Calculated properties

Calculations on gaseous MoOFCl⁺ (doublet, cation of: chlorofluorooxomolybdenum) with ωB97X-D3(BJ) yield an internuclear separation R(Mo–O) of 1.615 Å, an internuclear separation R(Mo–F) of 1.793 Å, an internuclear separation R(Mo–Cl) of 2.160 Å, an angle subtended at Mo by Cl and F of 116 degrees, an angle subtended at Mo by Cl and O of 110 degrees and an angle subtended at Mo by F and O of 112 degrees. Calculations on the first intermediate in the aqueous cleavage of the Mo-O bond of MoO2(OH)-OMoO2OH (a cluster model of MoO3) by H2O2 (keeping its O-O bond) (3 further explicit waters, etchant at 1 mol/L, a path on which the metal first binds the new group; at this point: with the bond whole and a new group other than water on the metal) with B3LYP-D4/C-PCM yield a molybdenum–oxygen separation along the bond to the leaving group of 1.871 Å. Calculations on the gas-phase oxygen atom transfer reaction MoO₂I₂ + CO → MoOI₂ + CO₂ with ωB97X-D3(BJ) yield a Mo–O interatomic distance for the bond that reacts in the first reactant of 1.66 Å, a Mayer bond order of the reacting Mo-O bond in the first reactant of 2.01 and a Mo Hirshfeld charge (first reactant) of 0.75 e. Calculations on the first transition state for Mo-O bond cleavage by Cl⁻ in the MoO₃ cluster model MoO₂(OH)-OMoO₂OH in water (3 further explicit waters, etchant at 1 mol/L, a path on which the metal first binds the new group; at this point: Mo-Cl forms) with B3LYP-D4/C-PCM yield a molybdenum–oxygen separation along the bond to the leaving group of 1.875 Å, an absolute value of the imaginary frequency of 44 cm-1, a length of the forming Mo–Cl bond of 3.337 Å and a ∠(incoming group···central atom–leaving group) of 73 degrees. Calculations on the gas-phase protolysis MoH2Cp2 + CH3OH → MoH(CH3O)Cp2 + H2 with ωB97X-D3(BJ) yield an interatomic distance R(Mo-O) of the newly created bond in the first product of 2.03 Å, a MBO of the newly formed Mo–O bond in product 1 of 0.76, a first product's Hirshfeld charge on molybdenum of 0.49 e, a newly formed H–H bond length in the second product of 0.76 Å and a Mayer bond order of the newly formed hydrogen–hydrogen bond in the second product of 1.00. Calculations on the reaction intermediate for cleavage of the Mo–O bond in MoO₂(OH)-OMoO₂OH (MoO₃ cluster model) by H₂SO₄ in aqueous solution (3 further explicit waters, etchant at 1 mol/L, its parts already together, a path on which the metal first binds the new group; at this point: with the bond whole and a new group other than water on the metal) with B3LYP-D4/C-PCM yield a molybdenum–oxygen separation along the bond to the leaving group of 1.908 Å. With PBE0-D3(BJ), we obtain for gaseous MoO a central-atom-to-ligand Mo-O distance of 1.682 Å, a central Mo atomic charge from intrinsic atomic orbitals of 0.59 e and an atoms-in-molecules (AIM) charge of the central Mo atom of 0.84 e. Calculations on gaseous MoOBr⁻ (triplet, anion of: bromooxomolybdenum) with ωB97X-D3(BJ) (remark: a ground state's spin is unsure) yield an internuclear separation R(Mo–O) of 1.684 Å, an internuclear separation R(Mo–Br) of 2.489 Å and an angle subtended at Mo by Br and O of 134 degrees. With ωB97X-D3(BJ), we obtain for gaseous MoO2(NMe2) (name: (dimethylamido)dioxomolybdenum) a distance between the central Mo atom and a coordinating O atom of 1.690 Å, an internuclear separation R(Mo–N) of 1.917 Å, a smallest N–Mo–O valence angle of 118 degrees, a maximum N-Mo-O angle of 119 degrees and a θ(O–Mo–O) of 118 degrees. Calculations on the transition state of the gas-phase silylation MoO2(acac)2 + SiH4 → MoO2(SiH3)(acac) + Hacac (singlet path; Hacac: acetylacetone (enol), acac: acetylacetonate) with ωB97X-V yield a Mo-O distance (breaking bond) of 2.13 Å, a MBO of the breaking Mo–O bond of 0.41, a H-Si distance (breaking bond) of 1.76 Å, a MBO of the breaking H–Si bond of 0.35, a length of the forming Mo–Si bond of 2.85 Å and a Mayer bond order of the developing molybdenum–silicon bond of 0.58. Calculations on the gas-phase protolysis MoOCl4 + H2O2 → MoO(OOH)Cl3 + HCl with ωB97X-D3(BJ) yield an interatomic distance R(Mo-O) of the newly created bond in the first product of 1.93 Å, a MBO of the newly formed Mo–O bond in product 1 of 1.30, a first product's Hirshfeld charge on molybdenum of 0.82 e, a r(H–Cl) for the bond formed in the second product of 1.28 Å and a H-Cl Mayer BO (bond formed, product 2) of 0.99. With PBE0-D3(BJ), we obtain for gaseous MoO2HF a central-atom-to-ligand Mo-O distance of 1.662 Å, a central-atom-to-ligand Mo-H distance of 1.709 Å, a central-atom-to-ligand Mo-F distance of 1.842 Å, a central Mo atomic charge from intrinsic atomic orbitals of 1.69 e and an atoms-in-molecules (AIM) charge of the central Mo atom of 2.52 e.